| compound | symmetry | case | method | remark | result |
|---|---|---|---|---|---|
| AlF3 adsorbed on Al/Ru-terminated RuAl(110) | - | - | rev-vdW-DF2 | - | zero-point energy change on adsorption 0.01 eV; net Bader charge on the adsorbate -0.27 e; work function change on adsorption (one adsorbate per 1.01 nm²) 0.87 eV; highest harmonic wavenumber of the adsorbate 817 cm-1 |
| uncovered (110) face of molybdenum | - | band of the C-H stretch of CH3 bonded to C (the higher in wavenumber of 2 such; 2 modes per cell) at the reacting site after the step SiH3(NiPr2) → SiH3* + NiPr2*, cell area 1.1 nm² | r2SCAN+rVV10 | not checked against measurements; the product may have lower forms | infrared intensity (per cell, field normal to the surface) 18 km/mol |
| free-standing HfO₂ slab (parent phase: tetragonal P42/nmc, orientation: (110), cation layers: 2) | - | 3.6 × 3.6 × 5.2 Å cell setting, bare surfaces, lateral lattice parameters relaxed, areas from the unrelaxed slab | r2SCAN+rVV10 | not checked against measurements; the film left that phase as it relaxed, and what it became depends on the search | lower principal in-plane strain from the bulk's lattice (positive if tensile) -9.97 %; higher principal in-plane strain from the bulk's lattice (positive if tensile) 8.44 %; energy gained by relaxing the in-plane lattice 500.6 meV per cation |
| gas-phase reaction RuCp2 + Si(NH2)(OSiH3)3 → Ru(NH2)Cp + Si(OSiH3)3(cyclo[CHCHCHCHCH]) | - | second reactant: a molecular model of an amino group on oxide; surface modeled: silicon oxynitride | transition-state theory with Eckart tunneling on ωB97M-V//ωB97X-D3(BJ) | not checked against measurements; another of the model's groups binds in the highest saddle, which may lie too low | log10 of the reaction probability per collision (100 °C, high-pressure limit) -45.8; log10 of the reaction probability per collision (200 °C, high-pressure limit) -36.5; log10 of the reaction probability per collision (300 °C, high-pressure limit) -31.4; log10 of the reaction probability per collision (400 °C, high-pressure limit) -27.9 |
| bilayer of SnSSe (Se-Sn-S from the bottom) on SnSSe (S-Sn-Se from the bottom) in AbC AbC stacking | - | sites labeled bottom to top, uppercase for anions and lowercase for cations | HSE06 on r2SCAN+rVV10 geometries | not checked against measurements | calculated band gap 1.63 eV |
| wet-etch step in which HF and H₃O⁺ in water jointly break the Ge-Si bond of the SiGe cluster model Ge(OH)₃-SiH₃ | - | associative route in 1 M pre-associated etchant with 3 extra explicit solvent waters | ωB97M-V/SMD//B3LYP-D4 | this method missed its lab check | Gibbs energy of the reactant complex relative to the separated reactants (25 °C) 15.2 kJ/mol; Gibbs energy of the first transition state relative to the separated reactants (Ge-F forms and 2 H transfers, 25 °C) 30.0 kJ/mol; Gibbs energy of the intermediate relative to the separated reactants (adduct, 25 °C) 6.7 kJ/mol; Gibbs energy of the second transition state relative to the separated reactants (Ge-Si breaks and 3 H transfers, 25 °C) 193.7 kJ/mol; Gibbs energy of the product complex relative to the separated reactants (25 °C) -2.4 kJ/mol |
| zircon-type hafnium orthosilicate | - | Ti_Hf-Vac_Hf pair, charge -1, spin 1/2, about C1 symmetry, nucleus: Ti with 7 O at 1.81 to 2.15 Å, part of the defect, 4.0 Å from the atom with the most spin | r2SCAN on HSE06 geometries | this charge is never the stable one | net spin on the atom (in its Voronoi cell) -0.001 electrons |
| gas-phase dissociative electron attachment e⁻ + Mo(MeCp)(NO) → Mo(MeCp)⁻ + NO | - | - | CCSD(T)//ωB97X-D3(BJ) | not checked against measurements; some of this molecule's thresholds have a large triples correction; a ground state's spin is unsure; spin-contaminated | thermochemical threshold energy at 0 K 2.56 eV |
| uncovered (110) face of tantalum | - | C atom (bonded to 3 H and C) of intact adsorbed EtOH, at a coverage of 0.81/nm² | r2SCAN ΔSCF on r2SCAN+rVV10 geometries | not checked against measurements; at best metastable, as a reacted form is lower | core-level C 1s binding-energy shift (relative to C bonded to 3 H and C in gaseous EtOH, after adding the adsorbate-free surface's work function) -0.32 eV; initial-state part of the C 1s shift (relative to C bonded to 3 H and C in gaseous EtOH, after adding the adsorbate-free surface's work function) 1.70 eV; final-state (screening) part of the C 1s shift (relative to C bonded to 3 H and C in gaseous EtOH, after adding the adsorbate-free surface's work function) -2.02 eV |
| aluminium nitride (AlN) | - | C_N-Si_Al pair, charge +1, spin 1/2, about Cs symmetry, nucleus: Al with 3 N at 1.86 to 1.87 Å and 1 C at 2.11 Å, 2.11 Å from the atom with the most spin | r2SCAN on HSE06 geometries | the isotropic part lacks core polarization | isotropic ²⁷Al hyperfine coupling a 18.8 MHz; axial ²⁷Al hyperfine coupling b (A∥ = a + 2b) 14.7 MHz |
| aqueous Sc-O scission with HF as the etching species (Sc(OH)₂(H₂O)-OSc(OH)₂(H₂O) cluster for Sc₂O₃) | - | explicit solvation by 3 further H2O, 1 mol dm⁻³ etchant, mechanism in which the metal first coordinates the new ligand | ωB97M-V/SMD//B3LYP-D4 | this method missed its lab check; includes the metal's uptake of water; the metal may hold too few waters; forms with a further bridge, which can be much lower, were left out | electronic energy of the reactant complex relative to the separated reactants -182.8 kJ/mol; electronic energy of the first transition state relative to the separated reactants (Sc-F forms) -162.8 kJ/mol; electronic energy of the intermediate relative to the separated reactants (with the bond whole and a new group other than water on the metal) -203.5 kJ/mol; electronic energy of the second transition state relative to the separated reactants (Sc-O breaks) -163.5 kJ/mol |
| planar-constrained hexagonal h-Zn₀.₆₇Mg₀.₃₃O doped with Al on 8.33% of cation sites and charge-balanced by 4.17% cation vacancies | - | zero pressure, one Zn₂₆Mg₁₆Al₄O₄₈ SQS | HSE06 on r2SCAN+rVV10 geometries | not checked against measurements | highest filled level relative to the wurtzite phase's (aligned at the anions) -0.40 eV; lowest empty level relative to the wurtzite phase's (aligned at the anions) 0.10 eV |
| zinc-blende CdTe | F-43m | Os on Cd's site, net spin 0 μB at charge +2 and 1 μB at charge +1 | DD-r2SCAN | such values missed their lab check | relaxation energy (charge +2, from the geometry of charge +1) 0.28 eV; Huang Rhys factor (charge +2, from the geometry of charge +1) 31; effective phonon energy (charge +2, along the +2/+1 configuration coordinate) 8 meV; relaxation energy (charge +1, from the geometry of charge +2) 0.28 eV; Huang Rhys factor (charge +1, from the geometry of charge +2) 29; effective phonon energy (charge +1, along the +2/+1 configuration coordinate) 9 meV |
| planar-constrained layered-hexagonal ZnO:S (S on 2.08% of anion sites) | - | Zn₄₈O₄₇S supercell, zero stress | DFT (r2SCAN) | not checked against measurements | energy relative to the wurtzite phase 126.8 meV per formula unit |
| ditantalum carbide (Ta₂C) | #164 | Ge hopping between interstitial positions | PBEsol on r2SCAN geometries | not checked against measurements | migration barrier (within the (001) plane) 3.56 eV; upper bound on the migration barrier (in all three dimensions) 4.57 eV; solution energy at the highest saddle (against bulk Ge) 7.91 eV; energy of the true interstitial above the lowest form, where it takes a host atom's site 0.26 eV; migration barrier as a true interstitial, never resting on a host atom's site 3.30 eV |
| uncovered (0001) face of ruthenium | - | gain peak (mostly the antisymmetric deformation of CH3 bonded to Pt) in the infrared difference spectrum (after less before, reacting groups only, field normal to the surface, 20 cm-1 line width) of the step Pt(MeCp)Me3 → C9H15Pt* + H* (Pt(MeCp)Me3 dissociates at a C-H bond of the ring's methyl), cell area 1.0 nm² | r2SCAN+rVV10 | not checked against measurements; the product may have lower forms | infrared intensity gained (per cell, as that of one line of the same height) 6.9 km/mol |
| alpha-quartz germanium oxide | #152 | Al_Ge-P_Ge pair, charge state 0 | DFT (r2SCAN) | - | Bader charge of O (one atom 0.6 Å from the defect's centre) -1.57 e; Bader charge of O (one atom 2.1 Å from the defect's centre) -1.45 e; Bader charge of O (one atom 2.3 Å from the defect's centre) -1.40 e; Bader charge of O (one atom 2.6 Å from the defect's centre) -1.45 e; Bader charge of O (one atom 2.7 Å from the defect's centre) -1.40 e; Bader charge of O (one atom 2.8 Å from the defect's centre) -1.45 e |
| zinc-blende SiGe | F-43m | interstitial O next to interstitial O, an ordered alloy, charge 0, Cs symmetry, local vibrational mode: the 3rd highest of 7, shared by the defect's O and O | DFT (r2SCAN) | - | share of the mode's kinetic energy (on one of the defect's two O) 0.43; share of the mode's kinetic energy (on a Si 1.61 Å from the defect's O) 0.27; share of the mode's kinetic energy (on the other of the defect's two O) 0.19; share of the mode's kinetic energy (on a Ge 1.81 Å from the defect's O) 0.09; angle of the motion from a ⟨110⟩ direction (for one of the defect's two O) 13 degrees |
| diffusion of Mn along the Σ9 (114)[1-10] symmetric tilt grain boundary of fcc Cu | - | - | DFT (PBEsol) | the same calculation in r2SCAN missed its lab check | migration barrier of the pair of substitutional Mn and a vacancy on Cu sites (along [1-10]) 0.81 eV; migration barrier of the pair of substitutional Mn and a vacancy on Cu sites (along [22-1]) 0.95 eV |
| In-Ga-Zn oxide (amorphous, 1:1:2 metal atomic ratio) | - | O atom (bonded to 2 Ga and 1 Zn; 3.55 Å from the defect) at an O vacancy holding two H (charge +2; as one H on metal and a hydroxyl; the missing O was bonded to 2 In and 2 Zn; nearest metals Zn at 1.9 Å, In at 2.2 Å, In at 2.5 Å, Zn at 2.6 Å and Ga at 3.3 Å) | DFT (r2SCAN) | not checked against measurements; a learned potential made the glass; without the cell's charged background, about 0.2 eV higher per unit of positive charge; with the core hole its sign may differ | initial-state O 1s binding-energy shift (relative to its element's mean in the defect-free film) 0.04 eV; initial-state O 1s binding-energy shift (relative to the same atom without the defect) 0.14 eV |
| Ge–Si oxidation by HO₂⁻(aq) in SiGe modeled as the Ge(SiH₃)(OH)₂-SiH₃ cluster | - | 2 more waters included explicitly, 1 mol dm⁻³ etchant, oxidation proceeds stepwise | ωB97M-V/C-PCM//B3LYP-D4 | this method missed its lab check; ωB97M-V's barriers for Ge and SiGe are far above those from measured etch rates | Gibbs energy barrier at 25 °C (largest rise from the reactants or any minimum reached first, even off the path) 60.5 kJ/mol; log10 of the Eyring rate per bond in s⁻¹ (25 °C, 1 mol/L of etchant) 2.2 |
| second intermediate in the aqueous cleavage of the Si-Si bond of Si(OH)2-Si on an edge of a ten-atom cage cut from silicon and capped with H, as on a (100) face (a cluster model of silicon) by NH2O⁻ | - | 3 further explicit waters, etchant at 1 mol/L, associative path; at this point: with the bond broken and a new group on the center | B3LYP-D4/C-PCM | - | Si-Si distance (bond to the leaving group) 4.178 Å |
| α-Al₂O₃(0001) bearing 15.3 bridging OH per nm² (hydroxylated) | - | reaction O-H* + O-Si(OH)3* → (O)2Si(OH)2* + H2O (condensation; following O-H* + SiCl4 → O-SiCl3* + HCl and then O-SiCl3* + H2O → O-SiCl2(OH)* + HCl and then O-SiCl2(OH)* + H2O → O-SiCl(OH)2* + HCl and then O-SiCl(OH)2* + H2O → O-Si(OH)3* + HCl; the grafted Si is bonded to one O of the surface), 1.37 nm² supercell | r2SCAN+rVV10 | - | length of the new Si-O bond in the product 1.60 Å |
| gas-phase dissociative electron attachment e⁻ + YCl2(NMe2) → YCl(NMe2) + Cl⁻ | - | - | r2SCAN-D4//ωB97X-D3(BJ) | not checked against measurements | thermochemical threshold energy at 0 K 1.83 eV |
| a single Mo adatom on Al(111) with In in a quarter of its top layer | - | - | r2SCAN+rVV10 | this method missed its lab check on metal adatoms; functionals disagree on its spin; the added element's arrangement is assumed; one such structure, met by chance | adsorption energy from the free atom, once it has entered or rearranged the surface -5.647 eV |
| adsorbate-free GaSb(110) | - | etch step *GaF + HF(g) → *GaF-F + H (on 1 Sb), where F is shared with Ga (HF splitting its H-F bond; once the site has reacted with 1 HF), 1.58 nm² surface cell | rev-vdW-DF2//r2SCAN+rVV10 | not checked against measurements | adsorption energy before reaction (negative if bound) -0.73 eV; reaction energy (from the separated reactants to the product) -0.33 eV |
| C-type dysprosium(III) oxide | - | point defect Bᵢ | hybrid DFT (HSE06) | - | distance from the B atom to its nearest neighbour, O (charge -2) 1.44 Å; distance from the B atom to its nearest neighbour, O (charge -3) 1.50 Å |
| fluorinated β-Ga₂O₃(010) with 11.6 F/nm² | - | ligand transfer F* + TiCl4 → Cl* + TiFCl3, which hands Cl to a top Ga atom (originally bonded to 3 F and 2 O; already with 2 Cl in place of as many F), 1.37 nm² surface cell | HSE06-D3(BJ)//r2SCAN+rVV10 | not checked against measurements; the surface is metastable, as it has a lower form | energy of the most strongly bound state found (relative to the separated reactants) -1.89 eV |
| bare Rh(111) | - | band of the C-H stretch of CH bonded to two C and Rh (the lower in wavenumber of 2 such; one mode per cell) at the reacting site after the step RuCp2 → Ru(C5H5)* + C5H5*, 1.0 nm² cell | rev-vdW-DF2 | the product may have lower forms | mean length of the stretching bonds 1.098 Å |
| GeH(SiH₃)(OH)-SiH₃ + OH⁻ + N(CH₃)₄⁺ reaction (aqueous, Ge-Si cleavage, SiGe cluster model) | - | 3 additional explicit water molecules, 1 M preassociated etchant, alternative associative pathway, not the lowest path found | r2SCAN-D4/SMD//B3LYP-D4 | this method missed its lab check; the vibrations don't confirm a saddle; ωB97M-V's barriers for Ge and SiGe are far above those from measured etch rates | Gibbs energy barrier at 25 °C (largest rise from the reactants or any minimum reached first) 84.4 kJ/mol |
| 4H-carborundum | - | B_Si-B_Si pair, 4H polytype, charge -1, C1 symmetry, local vibrational mode: the 2nd highest of 5, mostly of atoms other than the defect's B and B, in a phonon gap | DFT (r2SCAN) | its lab check passed, but had no case like this | isotope shift of the harmonic wavenumber (¹⁰B in place of ¹¹B at both of the defect's B) 1.9 cm-1; isotope shift of the harmonic wavenumber (¹³C in place of ¹²C at a C 1.66 Å from the defect's B) -4.7 cm-1 |
| amorphous In-Ga-Zn oxide (In:Ga:Zn = 1:4:1) | - | In atom (bonded to 6 O at 2.12 to 2.31 Å), defect-free, quenched sample 6 | LAK on r2SCAN geometries | such values missed their lab check, which had only other elements; a learned potential made the glass | quadrupole coupling C_Q of ¹¹⁵In -131 MHz |